Computed values

When RbTa(PO4)2 in P-3 is calculated with r2SCAN+SOC, the VB spin splitting is 0.00 meV, the linear spin-splitting coefficient for holes is 0.00 eV Å, the SOC-induced conduction-band spin splitting is 0.00 meV and the conduction-band spin-splitting coefficient α is 0.00 eV Å.